Calculated properties

| Formula | Space group | System | Functional | Remark | ⁶¹Ni anisotropic hyperfine coupling (A∥ − A_iso)/2 [MHz] |
|---|---|---|---|---|---|
| anatase TiO2 | I41/amd | Ni on Ti's site, charge -1, spin 1/2, about D2d symmetry, nucleus: Ni with 6 O at 1.85 to 1.99 Å, part of the defect and with the most spin | r2SCAN on HSE06 geometries | transition-metal guests' couplings missed their lab check; the orbital term is left out, and may be large | 70.6 |